Computed values

amorphous SiO2 surface with 4.1 OH groups per nm², band of the Si-O stretch of O bonded to Hf and Si (mixed with the antisymmetric Hf-O stretch of O bonded to Hf and Si; the 2nd highest in wavenumber of 3 such; one mode per cell) at the reacting site after the step O-H* + (O)2HfCl2* → (O)3HfCl* + HCl (earlier: HfCl4 binds at O-H and loses Cl as HCl, then the grafted group loses Cl as HCl to another O-H), 1.5 nm² per periodic cell by r²SCAN+rVV10 (remark: one small patch, and a learned potential made the glass; the product may have lower forms) -> d_avg of the bonds involved in the stretching mode 1.611 Å, bond-parallel Cartesian force constant k_∥ between the two bonded atoms 25.9 eV/Å², fraction of the band's vibrational character from the assigned motion 65 %
Si(111), with one CH3 on each top Si atom, band of the symmetric C-H stretch of CH3 bonded to Si (9 modes per cell), 1.2 nm² cell by DFT-PBEsol -> d_avg of the bonds involved in the stretching mode 1.103 Å
β-Si3N4(0001) with 6.0 NH2 and 6.0 NH per nm², band of the antisymmetric Si-H stretch of SiH2 bonded to I and N (one mode per cell) at the reacting site after the step N-H* + SiH2I2 → N-SiH2I* + HI, 1.5 nm² cell by rev-vdW-DF2 (remark: the product may have lower forms) -> d_avg of the bonds involved in the stretching mode 1.490 Å